Computed values

Crystal & Space group & Case & Method & Result \\
\hline
3R-tungsten(IV) selenide & - & neutral selenium monovacancy, site 3a at 0 0 0.25, Se-rich & r²SCAN+rVV10 & unrelaxed defect formation energy 3.42 eV; change in net magnetic moment 0.0 μ_B \\
cubic Ce6Mg23As & Fm-3m, no. 225 & neutral magnesium monovacancy, site 4a at 0 0 0, Mg-rich & r2SCAN & unrelaxed defect formation energy 1.17 eV; change in net magnetic moment -0.2 μ_B \\
orthorhombic ScNiAl2 & Cmcm, no. 63 & neutral aluminum monovacancy, Al-rich & r2SCAN & unrelaxed defect formation energy 3.05 eV; change in net magnetic moment 0.0 μ_B \\
zinc rhodate spinel & - & neutral oxygen monovacancy, O-rich & r2SCAN & unrelaxed defect formation energy 3.67 eV; change in net magnetic moment 0.0 μ_B \\
wurtsalt ZnZrN2 & - & neutral zinc monovacancy, Zn-rich & r2SCAN & unrelaxed defect formation energy 4.77 eV; change in net magnetic moment 0.0 μ_B \\
GdPtP & P-6m2 & neutral P vacancy, P-rich & r2SCAN & unrelaxed defect formation energy 3.63 eV; change in net magnetic moment -0.3 μ_B \\
orthorhombic Sc5As4Te & Immm, no. 71 & neutral arsenic monovacancy, site 4j at 0.5 0 0.1, As-rich & r2SCAN & unrelaxed defect formation energy 4.02 eV; change in net magnetic moment 0.0 μ_B \\
hexagonal MnFe3 & P6_3/mmc, no. 194 & neutral manganese monovacancy, site 2c at 1/3 2/3 0.25, Mn-rich & r2SCAN & unrelaxed defect formation energy 1.86 eV; change in net magnetic moment 6.7 μ_B \\
orthorhombic Rh2Sn & Pnma, no. 62 & neutral tin monovacancy, Sn-rich & r2SCAN & unrelaxed defect formation energy 3.83 eV \\
tetragonal Sr2CaZn & P4/mmm, no. 123 & neutral strontium monovacancy, Sr-rich & r2SCAN & unrelaxed defect formation energy 1.79 eV \\
beta-divanadium pentoxide & - & neutral vanadium monovacancy, site 2e at 0.2 0.25 0.4, V-rich & r²SCAN+rVV10 & unrelaxed defect formation energy 16.38 eV; change in net magnetic moment 1 μ_B \\
tetragonal BaNb7O9 & P4/mmm, no. 123 & neutral niobium monovacancy, site 1d at 0.5 0.5 0.5, Nb-rich & r2SCAN & unrelaxed defect formation energy 2.36 eV; change in net magnetic moment 0.0 μ_B \\
SrNiIn4 & Cmcm & neutral In vacancy, site 4a at 0 0 0, In-rich & r2SCAN & unrelaxed defect formation energy 1.08 eV; change in net magnetic moment 0.0 μ_B \\
tetragonal FeGa5 & I4/mcm, no. 140 & neutral iron monovacancy, Fe-rich & r2SCAN & unrelaxed defect formation energy 1.20 eV; change in net magnetic moment -2.3 μ_B \\
tetragonal YZnAsO & P4/nmm, no. 129 & neutral arsenic monovacancy, As-rich & r2SCAN & unrelaxed defect formation energy 2.93 eV; change in net magnetic moment 1 μ_B \\
orthorhombic Y2AlGe3 & Pnma, no. 62 & neutral aluminum monovacancy, Al-rich & r2SCAN & unrelaxed defect formation energy 0.95 eV \\
monoclinic BeSiAsP & Cc, no. 9 & neutral arsenic monovacancy, As-rich & r2SCAN & unrelaxed defect formation energy 3.89 eV; change in net magnetic moment 1 μ_B \\
orthorhombic BeSiN2 & Pna21 & neutral Be vacancy, Be-rich & r2SCAN & unrelaxed defect formation energy 8.01 eV; change in net magnetic moment 2 μ_B \\
tetragonal CuMg2InS4 & I-42m, no. 121 & neutral copper monovacancy, Cu-rich & r2SCAN & unrelaxed defect formation energy 1.27 eV; change in net magnetic moment 1 μ_B \\
triclinic La4Cu6MnS10 & P-1, no. 2 & neutral lanthanum monovacancy, site 2i at 0.22 0.43 0.67, La-rich & r2SCAN & unrelaxed defect formation energy 7.92 eV \\
rhombohedral Hf2Mn3Fe & R-3m, no. 166 & neutral hafnium monovacancy, Hf-rich & r2SCAN & unrelaxed defect formation energy 3.94 eV; change in net magnetic moment 0.4 μ_B \\
orthorhombic Sc3Fe2Si3 & Cmcm, no. 63 & neutral iron monovacancy, Fe-rich & r2SCAN & unrelaxed defect formation energy 1.52 eV; change in net magnetic moment 2.1 μ_B \\
orthorhombic VNiSi & Pnma, no. 62 & neutral vanadium monovacancy, V-rich & r2SCAN & unrelaxed defect formation energy 2.59 eV; change in net magnetic moment 2 μ_B \\
monoclinic Lu2GeO5 & P2_1/c, no. 14 & neutral oxygen monovacancy, site 4e at 0.4 0.68 0.49, O-rich & r2SCAN & unrelaxed defect formation energy 4.62 eV; change in net magnetic moment 0.0 μ_B \\
rhombohedral Ba2CaB6O12 & R-3, no. 148 & neutral boron monovacancy, B-rich & r2SCAN & unrelaxed defect formation energy 10.95 eV; change in net magnetic moment 1 μ_B \\
D022 niobium trialuminide & - & neutral niobium monovacancy, Nb-rich & r2SCAN & unrelaxed defect formation energy 3.02 eV; change in net magnetic moment 0.0 μ_B \\
V3Se4 & C2/m & neutral V vacancy, site 2a at 0 0 0, V-rich & r2SCAN & unrelaxed defect formation energy 2.51 eV; change in net magnetic moment 2.8 μ_B \\
tetragonal Cu8Si & I4/mmm, no. 139 & neutral copper monovacancy, site 8h at 0.34 0.34 0, Cu-rich & r2SCAN & unrelaxed defect formation energy 0.91 eV; change in net magnetic moment 0.0 μ_B \\
cubic ordered Mg0.125Zn0.875Se & F-43m, no. 216 & neutral selenium monovacancy, site 16e at 0.13 0.13 0.13, Se-rich & r2SCAN & unrelaxed defect formation energy 4.55 eV; change in net magnetic moment 0.0 μ_B \\
hexagonal La3HfBi5 & P6_3/mcm, no. 193 & neutral bismuth monovacancy, site 4d at 1/3 2/3 0, Bi-rich & r²SCAN+rVV10 & unrelaxed defect formation energy 1.95 eV \\
orthorhombic bismuth tungsten oxide & Aea2, no. 41 & neutral bismuth monovacancy, Bi-rich & r2SCAN & unrelaxed defect formation energy 8.94 eV; change in net magnetic moment 1 μ_B \\
orthorhombic GdRe4Si2 & Pnnm, no. 58 & neutral silicon monovacancy, Si-rich & r2SCAN & unrelaxed defect formation energy 4.30 eV; change in net magnetic moment 0.1 μ_B \\